Simulation summary

BaCm₂F₈ (C2/m, #12) by r2SCAN meta-GGA → electrons per atom (filled shells, Ba 5p) 5.9, band centre from the valence band top (filled shells, Ba 5p) -10.65 eV, electrons per atom (filled shells, Cm 6d) 0.9, band centre from the valence band top (filled shells, Cm 6d) -4.24 eV, electrons per atom (filled shells, Cm 5f) 7.1, band centre from the valence band top (filled shells, Cm 5f) -0.35 eV
FeTaO₄ (C2/m, #12) by r²SCAN+U → electrons per atom (filled shells, Fe 3d) 5.6, band centre from the valence band top (filled shells, Fe 3d) -5.48 eV, electrons per atom (filled shells, Ta 5d) 2.3, band centre from the valence band top (filled shells, Ta 5d) -3.76 eV, electrons per atom (filled shells, O 2p) 5.0, band centre from the valence band top (filled shells, O 2p) -2.58 eV
Cu₃GeO₂(PO₄)₂ (P2₁/m, #11) by r2SCAN meta-GGA → electrons per atom (filled shells, P 3p) 1.1, band centre from the valence band top (filled shells, P 3p) -6.14 eV, electrons per atom (filled shells, O 2p) 5.1, band centre from the valence band top (filled shells, O 2p) -3.86 eV
FeCu₂Al₃ (P4/mmm, #123) by r2SCAN meta-GGA → electrons per atom (filled shells, Fe 3d) 7.2, band centre from the Fermi level (filled shells, Fe 3d) -1.59 eV, electrons per atom (filled shells, Cu 3d) 9.7, band centre from the Fermi level (filled shells, Cu 3d) -4.22 eV, electrons per atom (filled shells, Al 3p) 2.5, band centre from the Fermi level (filled shells, Al 3p) -4.41 eV
BaAuBi₃ (Pmn2₁, #31) by r²SCAN+rVV10 → electrons per atom (filled shells, Bi 6p) 3.5, band centre from the Fermi level (filled shells, Bi 6p) -2.65 eV
La₃YAu₂ (Pmc2₁, #26) by r2SCAN meta-GGA → electrons per atom (filled shells, Au 5d) 9.4, band centre from the Fermi level (filled shells, Au 5d) -4.97 eV
CsMo₃Br₃Cl₄ (P3̄1c, #163) by r²SCAN+U+rVV10 → electrons per atom (filled shells, Cs 5p) 6.0, band centre from the valence band top (filled shells, Cs 5p) -7.03 eV, electrons per atom (filled shells, Mo 4d) 5.0, band centre from the valence band top (filled shells, Mo 4d) -2.16 eV, electrons per atom (filled shells, Br 4p) 5.5, band centre from the valence band top (filled shells, Br 4p) -1.22 eV
Ag₈ZnGa₆ (R3̄, #148) by r2SCAN meta-GGA → electrons per atom (filled shells, Ga 4p) 2.3, band centre from the Fermi level (filled shells, Ga 4p) -3.52 eV
La₂WN₃ (Immm, #71) by r2SCAN meta-GGA → electrons per atom (filled shells, La 5d) 1.5, band centre from the Fermi level (filled shells, La 5d) -3.37 eV, electrons per atom (filled shells, La 4f) 0.2, band centre from the Fermi level (filled shells, La 4f) -2.66 eV, electrons per atom (filled shells, W 5d) 3.9, band centre from the Fermi level (filled shells, W 5d) -3.63 eV
Ba₃Sc₂O₅I₂ (I4/mmm, #139) by r²SCAN+rVV10 → electrons per atom (filled shells, I 5p) 5.7, band centre from the valence band top (filled shells, I 5p) -1.19 eV
TlRu(SO₄)₂ (C2/m, #12) by r2SCAN meta-GGA → electrons per atom (filled shells, S 3p) 1.2, band centre from the valence band top (filled shells, S 3p) -8.25 eV, electrons per atom (filled shells, O 2p) 4.8, band centre from the valence band top (filled shells, O 2p) -5.09 eV
TaO(PO4) (Cc) by r2SCAN meta-GGA → electrons per atom (filled shells, Ta 5d) 2.3, band centre from the valence band top (filled shells, Ta 5d) -3.78 eV, electrons per atom (filled shells, P 3p) 1.0, band centre from the valence band top (filled shells, P 3p) -5.35 eV, electrons per atom (filled shells, O 2p) 4.9, band centre from the valence band top (filled shells, O 2p) -2.66 eV